Computed values

Crystal; Symmetry; Case; Functional; Remark; Result
Mg₂CdZn₂Te₅; I4̄m2; -; r²SCAN+D3(BJ)-ATM+SOC; -; hole conductivity effective mass (directional harmonic mean) 0.312 m0
SiBiTe₃; P3̄1m; -; mBJ; -; hole conductivity effective mass (directional harmonic mean) 0.798 m0
Cs₃RbTe₂Cl₈Br₄; P4̄m2; -; r²SCAN; -; "hole conductivity effective mass (directional harmonic mean) 1.449 m0; formation energy referenced to the I4/mmm phases of Cs₂TeCl₄Br₂ and Rb₂TeCl₄Br₂ 0.831 meV per atom"
Sr2Na4Se3S; Cm; -; r²SCAN; -; "hole conductivity effective mass (directional harmonic mean) 0.801 m0; formation energy referenced to the P3̄m1 phases of SrNa₂S₂ and SrNa₂Se₂ 4.143 meV per atom"
BaZnSeS; P2/m; -; MGGAC; -; hole conductivity effective mass (directional harmonic mean) 0.841 m0
Cd₂In₂O₅; R3m; -; r²SCAN+D3(BJ); -; hole conductivity effective mass (directional harmonic mean) 1.970 m0
MgSnPAs; Cc; -; r²SCAN; -; hole conductivity effective mass (directional harmonic mean) 0.254 m0
γ-Si3N4; Fd-3m; -; HSE; doubtful; hole conductivity effective mass (directional harmonic mean) 0.721 m0
KRb₃Al₄As₄O₂; P1; -; mBEEF; doubtful; hole conductivity effective mass (directional harmonic mean) 0.517 m0
LaYBiSc₃O₉; Cm; -; r²SCAN; doubtful; hole conductivity effective mass (directional harmonic mean) 2.696 m0
BaCaCdAs₂; Cmc2₁; -; TASK; -; hole conductivity effective mass (directional harmonic mean) 0.345 m0
SbAt₃; R3̄; 2D sheet, 2 layers thick; r²SCAN+D3(BJ); -; hole conductivity effective mass (directional harmonic mean) 1.599 m0